Computed values

monoclinic ordered In$_{0.5}$Al$_{0.5}$Cl$_{3}$ (C2), biaxially strained by -0.5% in the (001) plane; PET-MAD-S 1.6+D3(BJ) (machine-learned potential); strain energy: 0.307 meV/atom; mean in-plane normal stress in the tension-positive convention: -0.405 GPa
cubic RbTaF$_{6}$ (Fm$\bar{3}$m), +2% axial strain in the [001] direction; SG4; strain energy: 0.315 meV/atom; stress along the uniaxial loading direction (positive for tension): 0.483 GPa
monoclinic GaAlS$_{2}$Se (Cm), ε = +2.4% along [010], all other strain components zero; PBEsol; strain energy: 3.670 meV/atom; stress along the uniaxial loading direction (positive for tension): 2.264 GPa
1T-HfSe$_{2}$ (P$\bar{3}$m1), +3.6% [1$\bar{1}$00]/[11$\bar{2}$0] shear strain; rev-vdW-DF2; strain energy: 4.806 meV/atom; shear stress component: 1.708 GPa
orthorhombic TiS$_{3}$ (Cmcm), biaxially strained by +0.75% in the (010) plane; GFN1-xTB (tight binding) (remark: doubtful: it relaxed to a cell whose proportions differ from the given one's by over 8%); strain energy: 0.926 meV/atom; mean in-plane normal stress in the tension-positive convention: 1.212 GPa
orthorhombic Ag$_{8}$CuNi (Cmmm), biaxially strained by +1.5% in the (001) plane; PET-OMAD-S (machine-learned potential); strain energy: 2.178 meV/atom; mean in-plane normal stress in the tension-positive convention: 1.461 GPa
tetragonal La$_{3}$Ga$_{2}$ (I4/mmm), biaxially strained by +3% in the (001) plane; r2SCAN+SOC (remark: doubtful); strain energy: 7.508 meV/atom
stannite Cu$_{2}$ZnGeTe$_{4}$, +1.5% axial strain in the [100] direction; SG4; strain energy: 0.770 meV/atom; stress along the uniaxial loading direction (positive for tension): 0.654 GPa
tetragonal ordered CdSe$_{0.5}$Te$_{0.5}$ (P$\bar{4}$m2), -0.75% axial strain in the [001] direction; r2SCAN; strain energy: 0.154 meV/atom; stress along the uniaxial loading direction (positive for tension): -0.171 GPa
Au3CuAg2 (C2/m), -1.5% uniaxial strain along [010]; PET-MAD-S 1.6 (machine-learned potential); strain energy: 0.663 meV/atom; stress along the uniaxial loading direction (positive for tension): -0.800 GPa
LiIO3 (P63), +1.6% biaxial strain in the (0001) plane, other dimensions held; PBEsol; strain energy: 1.985 meV/atom; mean in-plane normal stress in the tension-positive convention: 1.922 GPa
trigonal BaMgAg$_{2}$V$_{2}$O$_{8}$ (P$\bar{3}$), +1.5% axial strain in the [1$\bar{1}$00] direction; PBEsol; strain energy: 0.883 meV/atom; stress along the uniaxial loading direction (positive for tension): 1.421 GPa
A15 V3Au (Pm-3n), +2.4% biaxial strain in the (001) plane, other dimensions held; HSE06; strain energy: 25.85 meV/atom; mean in-plane normal stress in the tension-positive convention: 11.54 GPa
tetragonal ordered Si$_{0.5}$Ge$_{0.5}$ (P4$_{3}$22), -1.2% axial strain in the [001] direction; PBEsol; strain energy: 1.031 meV/atom; stress along the uniaxial loading direction (positive for tension): -1.274 GPa
tetragonal K$_{2}$CaCdSb$_{2}$ (P$\bar{4}$m2), +1.2% axial strain in the [100] direction; AM05; strain energy: 0.577 meV/atom; stress along the uniaxial loading direction (positive for tension): 0.478 GPa
cubic HgTe (F$\bar{4}$3m), +1% axial strain in the [111] direction; PET-OMat-S (machine-learned potential); strain energy: 0.769 meV/atom; stress along the uniaxial loading direction (positive for tension): 0.630 GPa